Calculated properties

We ran HSE06 on r²SCAN geometries on an O atom (bonded to 1 In and 2 Ga; to 1 In, 2 Ga and 1 Zn without the defect; 2.37 Å from the defect) at an O vacancy (charge +2; the missing O was bonded to 1 In and 2 Ga; nearest metals Ga at 2.0 Å, In at 2.0 Å, Ga at 3.0 Å, Ga at 3.1 Å and Ga at 3.5 Å) in amorphous 2:3:1 indium-gallium-zinc oxide (remark: such values missed their lab check; a learned potential made the glass; the sign means little, as η is near 1) and found that its ¹⁷O quadrupolar coupling constant C_Q is 5.20 MHz.
When an O atom (of a hydroxyl; neighbours Zn at 2.00 Å (which has 4 O), In at 2.26 Å (5 O), In at 2.34 Å (6 O); H at 0.980 Å; 0.98 Å from the defect) at interstitial H (charge -1; as a hydroxyl; nearest metals In at 2.4 Å, Zn at 2.4 Å, In at 2.5 Å, Ga at 2.6 Å and In at 3.1 Å) in amorphous 3:2:1 indium-gallium-zinc oxide is calculated with LAK on r²SCAN geometries (remark: such values missed their lab check; a learned potential made the glass; metals trap two of the electrons, and in HSE06 such forms are almost never as stable as charge +1), the ¹⁷O quadrupolar coupling constant C_Q is -5.25 MHz and the quadrupolar asymmetry parameter η_Q is 0.52.
We ran r2SCAN on an O atom (bonded to 3 In and 1 Zn; 3.01 Å from the defect) at an O vacancy holding one H (charge -1; as H on metal; the missing O was bonded to 2 In and 1 Ga; nearest metals In at 1.6 Å, In at 2.1 Å, Ga at 2.4 Å, Zn at 3.6 Å and In at 3.9 Å) in amorphous 10:1:1 indium-gallium-zinc oxide (remark: such values missed their lab check; a learned potential made the glass; it may ionize in a larger cell; metals trap two of the electrons, and in HSE06 such forms are almost never as stable as charge +1) and found that its ¹⁷O quadrupolar coupling constant C_Q is 2.12 MHz and its quadrupolar asymmetry parameter η_Q is 0.85.
We ran HSE06 on r²SCAN geometries on an O atom (bonded to 3 Ga at 1.83 to 2.07 Å) in amorphous gallium zinc oxide with an atomic Ga:Zn ratio of 5:1 (melt-quench model no. 5, without defects) (remark: such values missed their lab check; a learned potential made the glass) and found that its ¹⁷O quadrupolar coupling constant C_Q is 5.81 MHz.
When an O atom (bonded to 1 In, 1 Ga and 2 Zn; 3.54 Å from the defect) at interstitial H (charge -1; as H on metal; nearest metals Zn at 1.6 Å, Zn at 1.7 Å, Ga at 2.5 Å, Zn at 2.5 Å and Ga at 3.0 Å) in amorphous 2:1:3 indium-gallium-zinc oxide is calculated with r2SCAN (remark: such values missed their lab check; a learned potential made the glass; usually not the lowest form at this charge; the sign means little, as η is near 1), the ¹⁷O quadrupolar coupling constant C_Q is -2.30 MHz and the quadrupolar asymmetry parameter η_Q is 0.90.
When an O atom (bonded to 2 In and 2 Zn; 2.98 Å from the defect) at an O vacancy with one H 2.0 Å away (charge -1; as H on metal; the missing O was bonded to 3 In and 1 Zn; the metals nearest to the vacant site are Zn at 1.5 Å, In at 2.0 Å, In at 2.3 Å, In at 2.8 Å and In at 3.0 Å) in amorphous indium zinc oxide with an atomic In:Zn ratio of 1:1 is calculated with LAK on r²SCAN geometries (remark: such values missed their lab check; a learned potential made the glass; it may ionize in a larger cell; metals trap two of the electrons, and in HSE06 such forms are almost never as stable as charge +1), the ¹⁷O quadrupolar coupling constant C_Q is 1.97 MHz.
When an O atom (bonded to 1 In and 3 Zn; 3.09 Å from the defect) at interstitial H (charge +1; as a hydroxyl; nearest metals Zn at 2.4 Å, Zn at 2.4 Å, Zn at 2.5 Å, Zn at 2.6 Å and In at 2.8 Å) in amorphous indium zinc oxide with an atomic In:Zn ratio of 1:2 is calculated with LAK on r²SCAN geometries (remark: such values missed their lab check; a learned potential made the glass), the ¹⁷O quadrupolar coupling constant C_Q is 3.16 MHz.
We ran r2SCAN on an O atom (bonded to 1 In and 2 Ga; 3.05 Å from the defect) at an O vacancy holding two H (charge +2; as one H on metal and a hydroxyl; the missing O was bonded to 1 In and 2 Ga; nearest metals Ga at 1.9 Å, In at 2.2 Å, Ga at 2.5 Å, Ga at 2.8 Å and Ga at 3.6 Å) in amorphous In-Ga oxide (In:Ga = 1:2) (remark: such values missed their lab check; a learned potential made the glass) and found that its ¹⁷O quadrupolar coupling constant C_Q is 4.83 MHz and its quadrupolar asymmetry parameter η_Q is 0.51.
When an O atom (bonded to 2 Ga and 1 Zn; 2.47 Å from the defect) at an O vacancy with two H 3.4 and 5.8 Å away (charge +2; as one H on metal and a hydroxyl; the missing O was bonded to 2 Ga and 1 Zn; the metals nearest to the vacant site are Ga at 1.7 Å, Ga at 2.0 Å, Zn at 2.2 Å, Ga at 3.3 Å and Zn at 3.4 Å) in amorphous gallium zinc oxide with an atomic Ga:Zn ratio of 2:1 is calculated with HSE06 on r²SCAN geometries (remark: such values missed their lab check; a learned potential made the glass; includes a lasting rearrangement of the glass), the ¹⁷O quadrupolar coupling constant C_Q is 3.98 MHz.
When an O atom (bonded to 2 In and 1 Ga; 3.68 Å from the defect) at an O vacancy (charge 0; the missing O was bonded to 1 In and 2 Ga; nearest metals In at 1.5 Å, Ga at 1.8 Å, Ga at 2.5 Å, Ga at 3.0 Å and Ga at 3.6 Å) in amorphous indium gallium oxide with an atomic In:Ga ratio of 1:1 is calculated with LAK on r²SCAN geometries (remark: such values missed their lab check; a learned potential made the glass), the ¹⁷O quadrupolar coupling constant C_Q is 3.81 MHz.
We ran HSE06 on r²SCAN geometries on an O atom (bonded to 3 In and 1 Zn; 2.89 Å from the defect) at an O vacancy holding two H (charge +2; as one H on metal and a hydroxyl; the missing O was bonded to 3 In; nearest metals In at 2.0 Å, In at 2.1 Å, In at 2.3 Å, Zn at 3.4 Å and In at 3.6 Å) in amorphous indium zinc oxide with an atomic In:Zn ratio of 5:1 (remark: such values missed their lab check; a learned potential made the glass) and found that its ¹⁷O quadrupolar coupling constant C_Q is -2.30 MHz.
When an O atom (bonded to 1 In and 2 Ga; 3.50 Å from the defect) at an O vacancy holding one H (charge -1; as H on metal; the missing O was bonded to 4 Zn; nearest metals Zn at 1.6 Å, Zn at 1.8 Å, Zn at 1.8 Å, Zn at 2.3 Å and Zn at 3.1 Å) in amorphous In-Ga-Zn oxide (In:Ga:Zn = 1:3:6) is calculated with HSE06 on r²SCAN geometries (remark: such values missed their lab check; a learned potential made the glass; metals trap two of the electrons, and in HSE06 such forms are almost never as stable as charge +1), the ¹⁷O quadrupolar coupling constant C_Q is 5.87 MHz.
We ran HSE06 on r²SCAN geometries on an O atom (bonded to 4 In; 3.68 Å from the defect) at an O vacancy (charge 0; the missing O was bonded to 3 In; nearest metals In at 1.6 Å, In at 2.0 Å, In at 2.4 Å, Zn at 3.1 Å and In at 3.5 Å) in amorphous In-Zn oxide (In:Zn = 2:1) (remark: such values missed their lab check; a learned potential made the glass) and found that its ¹⁷O quadrupolar coupling constant C_Q is -1.38 MHz.
When an O atom (bonded to 2 Ga and 1 Zn at 1.81 to 1.95 Å) in amorphous 1:4:1 indium-gallium-zinc oxide (melt-quench model no. 8, without defects) is calculated with r2SCAN (remark: such values missed their lab check; a learned potential made the glass), the ¹⁷O quadrupolar coupling constant C_Q is 3.88 MHz and the quadrupolar asymmetry parameter η_Q is 0.89.
When an O atom (bonded to 1 Ga and 2 Zn at 1.81 to 1.94 Å) in amorphous gallium zinc oxide with an atomic Ga:Zn ratio of 1:2 (melt-quench model no. 3, without defects) is calculated with HSE06 on r²SCAN geometries (remark: such values missed their lab check; a learned potential made the glass), the ¹⁷O quadrupolar coupling constant C_Q is 4.79 MHz.
We ran HSE06 on r²SCAN geometries on an O atom (bonded to 2 In and 1 Ga; 3.33 Å from the defect) at interstitial H (charge -1; as H on metal; nearest metals Zn at 1.6 Å, In at 1.9 Å, Ga at 2.8 Å, In at 2.9 Å and Ga at 3.0 Å) in amorphous In-Ga-Zn oxide (In:Ga:Zn = 4:1:1) (remark: such values missed their lab check; a learned potential made the glass; usually not the lowest form at this charge; includes a lasting rearrangement of the glass) and found that its ¹⁷O quadrupolar coupling constant C_Q is 2.43 MHz.